Calculations on initially unpassivated cobalt (0001) surface with hydrogen adsorbed to an areal density of 9.5 atoms/nm² (0.63 nm² cell) with rev-vdW-DF2//r2SCAN+rVV10 (remark: r2SCAN+rVV10 missed its lab check on level shifts) yield a surface work function of 5.24 eV and a Δφ vs. the unmodified surface of 0.00 eV.

Calculations on gaseous CdH (name: cadmium monohydride) with binary-encounter-Bethe (BEB) theory on G0W0 levels//ωB97X-D3(BJ) (remark: not checked against measurements) yield an electron-impact total ionization cross section (TICS) at 50 eV of 5.40 Å², an electron-impact total ionization cross section (TICS) at 70 eV of 5.54 Å², an electron-impact total ionization cross section (TICS) at 100 eV of 5.37 Å², an electron-impact total ionization cross section (TICS) at 200 eV of 4.40 Å², an electron-impact total ionization cross section (TICS) at 500 eV of 2.74 Å² and an electron-impact total ionization cross section (TICS) at 1000 eV of 1.71 Å².

Calculations on the reaction Al(SCH3)* + 2 F* → Al vacancy + AlF2(SCH3)(g) at a top Al atom (originally bonded to 3 F and 3 O) on fluorinated α-Al2O3(0001), θ(F) = 10.2 nm⁻² (in a rebuilt form of the surface, 1.37 nm² cell) with r2SCAN+rVV10 (remark: not checked against measurements; the surface has many rebuilt forms, and lower ones may exist) yield a desorption energy of the volatile etch product of 5.51 eV.

Calculations on O migration by the interstitial mechanism in NbN (space group P-6m2) (in the fastest direction, along [001], under 1 bar each of H2O and H2, as if the solution stayed dilute and no compound formed) with r2SCAN+rVV10 + harmonic transition-state theory on rescaled r2SCAN geometries and vibrations (remark: not checked against measurements; a lower path may have been missed) yield a base-10 logarithm of the permeability in atoms per meter per second at 100 °C of -57.8, a base-10 logarithm of the permeability in atoms per meter per second at 400 °C of -23.0 and a base-10 logarithm of the permeability in atoms per meter per second at 800 °C of -6.8.

With r2SCAN-D4//ωB97X-D3(BJ), we obtain for the gas-phase ligand exchange Sc(acac)3 + AlH3 → ScH(acac)2 + AlH2(acac) (acac: acetylacetonate) (remark: not checked against measurements) a ΔH of reaction at 298 K of -11.2 kJ mol⁻¹.

With B2GP-PLYP-D3(BJ)//ωB97X-D3(BJ), we obtain for the gas-phase dissociative electron attachment e⁻ + AsH(NEt2)2 → As(NEt2)2 + H⁻ (remark: not checked against measurements) an Eth (thermochemical, 0 K) of 2.23 eV.

Calculations on interstitial H near the interfaces of Hf0.5Zr0.5O2 over SiO2 on Si(001) (0.6 Å into the amorphous SiO2 from interface 2, the first interface of SiO2 with Hf0.5Zr0.5O2, bonded to 1 O at charge +1, bonded to 1 Hf at charge -1, Fermi level at the VBM of Si, against H2 molecules) with DFT (r2SCAN) (remark: one site in one model; the H stays a proton, with its electrons on the stack's own atoms; not checked against measurements) yield an E_f (q = 0) of 1.06 eV.

Calculations on polar orthorhombic HfO2 (space group 29) with cation-site Ba at 6.25% and compensating O vacancies on 3.12% of the O sublattice ((111) film at -2% biaxial strain, one quasi-random Hf30Ba2O62 cell, single domain, axis 1 the long one and 3 along the polarization as counted from fluorite) with DFT (PBEsol) (remark: not checked against measurements) yield a piezoelectric tensor element e33 of -2.64 C/m2, a piezoelectric tensor element e31 of -1.76 C/m2, a piezoelectric tensor element e32 of -2.65 C/m2, a piezoelectric tensor element e15 of -0.54 C/m2 and a piezoelectric tensor element e24 of 0.45 C/m2.

Calculations on Si substituting for Al at the coincidence interface of Al-terminated θ-CuAl2(001) with Ti(0001) (one solute atom per 1.08 nm², matched at 3:15 surface cells, rotated by 15°, Ti strained by 0.1% and -3.6%) with RPBE (remark: not checked against measurements; an idealized interface, with no sites tried inside the Ti; the partner has distorted; may depend strongly on the coverage; the interface was relaxed in a higher electronic state; the solute relaxes over 1 Å off that site) yield a ΔE_seg for the lowest-energy segregation site, bulk CuAl2 substitutional reference (negative = attractive) of -0.69 eV.

With ωB97M-V/SMD//B3LYP-D4, we obtain for aqueous Ti-O scission with F⁻ as the etching species (Ti(OH)3-OTi(OH)3 cluster for TiO2) (1 further explicit water, etchant at 1 mol/L, a path on which the metal first binds the new group) (remark: this method missed its lab check; the metal has fewer neighbors than in many solids, so may react far more easily than its film; the metal may hold too few waters; with so few waters the barrier may be far off; ωB97M-V's barriers on metals are below measured ones; forms with a further bridge, which can be much lower, were left out) a gas-phase electronic contribution to the activation free energy at 25 °C of 48.6 kJ mol⁻¹, a continuum solvation contribution to ΔG‡ at 25 °C of -5.2 kJ mol⁻¹, a zero-point component ΔE_ZPE of the Gibbs activation energy at 25 °C of -4.8 kJ mol⁻¹, a thermal contribution to the activation enthalpy (excluding zero-point energy) at 25 °C of -2.4 kJ mol⁻¹ and a contribution of the entropy of activation to ΔG‡ at 25 °C (−TΔS‡) of 5.6 kJ mol⁻¹.

With DFT (r2SCAN), we obtain for a free-standing (110) slab, 0.62 nm thick, of Al2Sc (space group #227) (5 atomic layers, both faces Al-terminated) (remark: magnetic here, unlike the bulk, perhaps spuriously; functionals differ widely on its moments) a g(EF), electronic density of states per atom at the Fermi level of 0.649 states/(eV atom).

With RPBE at r2SCAN's lattice, we obtain for the C-vacancy pair (C(Si)–V(Si)) in 4H-carborundum (4H polytype, charge -2, Cs symmetry, local vibrational mode: the 2nd highest of 4 found about its light atoms, mostly of atoms other than the defect's C, in a phonon gap) (remark: its lab check passed, but had no case like this; the ground state's spin is unsure; further local modes may be missing) a wave number within the harmonic approximation of 697 cm-1.